MnNaAs [P4/nmm, tetragonal], at T = 300 K | r²SCAN | cubic anharmonic force as a percentage of the harmonic force at classical thermal displacements 21 | percent of heat-carrying phonon scattering due to four-phonon processes 12 | off-diagonal contribution to lattice thermal conductivity in percent 2